Computed values

Na3BaSr2Sb2As (space group Amm2) was studied in r2SCAN+rVV10, where its average Bader charge of Na equals 0.77 e, its average Bader charge of Ba equals 1.23 e, its average Bader charge of Sr equals 1.38 e, its average Bader charge of Sb equals -2.08 e and its average Bader charge of As equals -2.15 e.